First-principles data

ωB97M-V/SMD//B3LYP-D4 run on Si-O bond breaking by H3PO4(aq) in SiO2 modeled as a SiF3-OSi(OH)3 cluster, 4 further explicit waters, etchant at 1 mol/L, associative path (remark: this method missed its lab check) finished: Gibbs energy of the third intermediate relative to the separated reactants (adduct, 25 °C) = 15.0 kJ/mol, Gibbs energy of the fourth intermediate relative to the separated reactants (adduct, 25 °C) = 36.0 kJ/mol, Gibbs energy of the product complex relative to the separated reactants (25 °C) = 17.7 kJ/mol
r2SCAN-D4/SMD//B3LYP-D4 run on Zr-O bond breaking by HF(aq) in ZrO2 modeled as a Zr(OH)3-OZr(OH)3 cluster, 6 further explicit waters, etchant at 1 mol/L, a path on which the metal first binds the new group (remark: this method missed its lab check; includes the metal's uptake of water; the metal may hold too few waters; forms with a further bridge, which can be much lower, were left out) finished: Gibbs energy of the third intermediate relative to the separated reactants (with the bond whole and a new group other than water on the metal, 25 °C) = -97.5 kJ/mol, Gibbs energy of the product complex relative to the separated reactants (25 °C) = -116.8 kJ/mol